Computed values

When Pt3In5 (space group C2/m) (vacancy: Pt1) is calculated with r2SCAN, with the LDA for the positron, unrelaxed (remark: may be much too long), the positron lifetime with Pt1 missing is 217 ps.